Simulation summary

glassy InGaZnO4, In atom (neighbours O at 2.00, 2.11, 2.17, 2.24 and 2.25 Å; nearest metal Ga at 3.09 Å; 2.81 Å from the defect) at interstitial H (charge +1; as a hydroxyl; nearest metals Zn at 2.4 Å, Ga at 2.5 Å, In at 2.8 Å, In at 2.9 Å and Zn at 2.9 Å) / r2SCAN (remark: such values missed their lab check, which had only other elements; a learned potential made the glass; includes a lasting rearrangement of the glass) / C_Q (e²qQ/h) of ¹¹⁵In: -265 MHz / ηQ: 0.72